Computed values

ωB97X-D3(BJ) gives gaseous HfF4(thf) (name: tetrafluoro(tetrahydrofuran)hafnium) a largest fluorine–hafnium–oxygen bond angle of 178 degrees.

ωB97X-D3(BJ) gives gaseous HfF4(thf)⁻ (doublet, anion of: tetrafluoro(tetrahydrofuran)hafnium) (remark: the ion is at best metastable) a largest fluorine–hafnium–oxygen bond angle of 88 degrees.